Simulation summary

Calculations on a (110)-cut slab of MgScZr2 (about 9 Å thick, with Li for the outermost Mg) with HISS+SOC yield a theoretical band gap of 0.00 eV. Calculations on the Ta7V6 (10-11) surface [R-3m] (4.3 Å film) with HSE12 yield a theoretical band gap of 0.00 eV. Calculations on the (100) surface of HfTi2Al2 [P4/mbm] (11.1 Å film) with HSE06 hybrid DFT yield a theoretical band gap of 0.00 eV. Calculations on ordered Zr1.5Ti0.5CoNiGe2 [Pm] with HISS yield a theoretical band gap of 0.00 eV. Calculations on the A-lanthanum sesquioxide (10-11) surface (11.8 Å film) with PBEsol+D3 (remark: doubtful: the pseudopotential, basis or grid may have caused an error) yield a theoretical band gap of 1.75 eV. When bulk La2O3 (P-3m1) is measured, the band gap is 6.0 eV. With r²SCAN+D4, we obtain for SrAu2SiSe4 [I222] a theoretical band gap of 1.07 eV. With r2SCAN meta-GGA, we obtain for the CaHf4Zn5 (110) surface [P4/mmm] (9.4 Å film) a theoretical band gap of 0.00 eV. With HSE06 hybrid DFT, we obtain for InAg [Pmma] a theoretical band gap of 0.00 eV.